Simulation summary

| crystal | system | theory | remark | E_TS relative to the gas-phase reactant [eV] |
|---|---|---|---|---|
| scission of surface-bound Zn(C₂H₅)₂ into surface-bound Zn(C₂H₅) and C₂H₅ on Ru(0001) predosed with F to 11.8 atoms/nm² | 1.02 nm² of surface per periodic cell | rev-vdW-DF2 | this method missed its lab check on clean surfaces' barriers; only an estimate, as no saddle converged; a reactant or product has no intact minimum | -1.86 |